DFT results

## 4H-silicon carbide, aluminum-aluminum pair ($\mathrm{Al_{Si}}$–$\mathrm{Al_{Si}}$), 4H polytype, charge 0, spin 1, on the quasi-cubic site of Si and the quasi-cubic site of Si, about Cs symmetry, nucleus: C with 3 Si at 1.86 Å and 1 Al at 1.97 Å, 3.26 Å from the atom with the most spin, mean of 2 alike
r2SCAN on HSE06 geometries results
remark: the ground state is unsure; probably depends on the cell's size; in a test radical the isotropic part was over 25% off the all-electron value
isotropic HFCC for ¹³C: 4.54 MHz
b(¹³C) (where A∥ = a + 2b): 2.65 MHz

## C (Fd-3m), As on C's site next to N on C's site, charge +1, spin 1/2, about Cs symmetry, nucleus: C with 4 C at 1.53 to 1.55 Å, 2.34 Å from the atom with the most spin
PBEsol on HSE06 geometries results
isotropic HFCC for ¹³C: 22.5 MHz
b(¹³C) (where A∥ = a + 2b): 2.15 MHz
integrated spin magnetization in the atom's Voronoi volume: 0.021 electrons

## alpha-aluminum oxide, yttrium-carbon pair ($\mathrm{Y_{Al}}$–$\mathrm{C_{O}}$), charge +3, spin 1/2, about C1 symmetry, nucleus: C with 2 O at 1.40 to 1.41 Å, 2 Al at 2.19 to 2.27 Å and 1 Y at 2.31 Å, part of the defect and with the most spin
r2SCAN on HSE06 geometries results
remark: in a test radical the isotropic part was over 25% off the all-electron value
isotropic HFCC for ¹³C: 172 MHz
b(¹³C) (where A∥ = a + 2b): 74.4 MHz